Calculated properties

Formula	Space group	Functional	Vacuum work function [eV]
Co2Ni5(010)	C2/c, No. 15	r2SCAN+rVV10	4.84